r2SCAN+rVV10//rev-vdW-DF2 run on elementary step CH2C(CH)CH2* + O* → CH2C(C)CH2* + OH* on Ru(10-15) (remark: the same calculation in rev-vdW-DF2 missed its lab check) finished: activation energy Ea (reference: reactants adsorbed separately) = 1.67 eV